DFT results

| Crystal | Symmetry | System | Functional | Remark | Surface formation energy [J/m2] |
|---|---|---|---|---|---|
| Al$_3$NbTi$_2$ | P$\bar{3}$m1 | (10$\bar{1}$0) facet, 7.8-Å-thick slab | PBEsol | - | 2.05 |
| PtCoIr$_2$ | R3m | (11$\bar{2}$0) facet, 8.1-Å-thick slab | HISS | doubtful: it includes the strain energy of another functional's geometry | 2.70 |
| La4Pd2Ag5 | P2/m | (100) surface, 22.1 Å film | PET-MAD-S 1.6 (machine-learned potential) | - | 0.92 |
| Ir$_5$Ti$_4$Sc | P4/mmm | (110) facet, 6.2-Å-thick slab | SevenNet-l3i5 (machine-learned potential) | - | 1.59 |
| VTi$_2$Ge$_2$ | P4/mbm | (100) facet, 6.5-Å-thick slab | r2SCAN | - | 2.18 |
| YFe4Ge2 | P42/mnm | (100) surface, 10.7 Å film | PET-OMat-S (machine-learned potential) | - | 1.66 |
| ZrCo$_2$Ge$_2$ | I4/mmm | (100) facet, 5.7-Å-thick slab | HSE06 | doubtful: it includes the strain energy of another functional's geometry | 2.43 |
| Pt$_2$Ti | Immm | (010) facet, 11.3-Å-thick slab | HSE06 | doubtful: it includes the strain energy of another functional's geometry | 2.73 |
| wolframite-type MoMgO$_4$ | - | (001) facet, 7.3-Å-thick slab | HSE06 | - | 0.99 |
| VTlK$_2$Se$_4$ | I$\bar{4}$2m | (001) facet, 7.6-Å-thick slab | PET-OMat-S (machine-learned potential) | - | 0.12 |
| NiCo$_2$Rh | P3m1 | (11$\bar{2}$0) facet, 5.1-Å-thick slab | HSE06 | doubtful: it includes the strain energy of another functional's geometry | 1.91 |
| AlAg$_2$Y | Fm$\bar{3}$m | (110) facet, 9.5-Å-thick slab | r2SCAN+rVV10 | doubtful: it includes the strain energy of another functional's geometry | 1.38 |
| Al$_2$Ni$_3$ | Fdd2 | (100) facet, 4.2-Å-thick slab | r2SCAN+rVV10 | - | 2.28 |
| Hg$_2$Cd$_2$MgSe$_5$ | I$\bar{4}$m2 | (100) facet, 8.6-Å-thick slab | PBEsol | - | 0.30 |
| CoTa$_4$P | P4/mcc | (101) facet, 5.7-Å-thick slab | HSEsol | doubtful: it includes the strain energy of another functional's geometry | 2.97 |
| Al$_2$Ga$_3$Y | P$\bar{3}$m1 | (10$\bar{1}$0) facet, 11.7-Å-thick slab | PBEsol | - | 1.17 |
| SnLiS$_2$ | R$\bar{3}$m | (11$\bar{2}$0) facet, 9.4-Å-thick slab | optPBE-vdW | doubtful: it includes the strain energy of another functional's geometry | 0.31 |
| AlGaTa$_4$C$_2$ | P$\bar{6}$m2 | (11$\bar{2}$0) facet, 4.6-Å-thick slab | HSE06 | doubtful: it includes the strain energy of another functional's geometry | 2.82 |
| Bi$_2$SbTe | R$\bar{3}$m | (11$\bar{2}$0) facet, 9.2-Å-thick slab | HSE06 | doubtful: it includes the strain energy of another functional's geometry | 0.23 |
| MnCr$_2$V | I4/mmm | (100) facet, 10.0-Å-thick slab | HSE06 | doubtful: it includes the strain energy of another functional's geometry | 3.73 |
| Mo$_2$Ta$_2$CN | P$\bar{3}$m1 | (10$\bar{1}$0) facet, 13.4-Å-thick slab | optB88-vdW | doubtful: it includes the strain energy of another functional's geometry | 3.14 |
| BaAu2AgGa | I-4m2 | (100) surface, 4.4 Å film | r2SCAN+SOC | doubtful: it includes the strain energy of another functional's geometry | 0.73 |
| AlCuCoTa | F$\bar{4}$3m | (110) facet, 8.4-Å-thick slab | r2SCAN | - | 2.30 |
| GaNiFeNb | I$\bar{4}$m2 | (100) facet, 3.8-Å-thick slab | r2SCAN | - | 2.23 |